Simulation summary

We ran RPBE//rev-vdW-DF2 on CFCOH(ads) → CFCO(ads) + H(ads) on the Ru(0001) surface (remark: not checked against measurements) and found that its reaction energy relative to isolated adsorbed species, without coadsorbate interactions is -0.11 eV.

When Mo(CO)5(a) → Mo(CO)4(a) + CO(a) on the molybdenum (111) surface is calculated with r²SCAN+rVV10//rev-vdW-DF2 (remark: this method puts whole depositions too far uphill), the reaction energy relative to isolated adsorbed species, without coadsorbate interactions is -1.00 eV.